Q: What does r2SCAN meta-GGA give for ZrIr2Si2 (I4/mmm)?
A: The plasma frequency is 5.17 eV, the rms Fermi velocity is 7.12 ×10⁵ m/s, the resistivity times mean free path is 13.5 ×10⁻¹⁶ Ω m², the lowest plasma frequency is 4.51 eV, the highest plasma frequency is 6.28 eV and the resistivity times mean free path along best axis is 9.48 ×10⁻¹⁶ Ω m².